BaO$_6$PbTi$_2$ (Pmm2) by evGW0@r2SCAN → theoretical VBM–CBM gap 4.42 eV
In$_3$Ni$_4$Sb$_2$Sn$_3$ (R3m) by DFT (LDA) (remark: doubtful: it includes the strain energy of another functional's geometry) → formation energy from the elements -0.20 eV atom⁻¹
InO$_6$Sc$_3$ (Cm) by DFT (r2SCAN) → average volume per atom 12.4 Å3/atom
K$_4$Pt$_2$SeTe$_3$ (Cm), ε$_{biax}$ = -0.8% in the (100) plane by r2SCANh → theoretical VBM–CBM gap 1.61 eV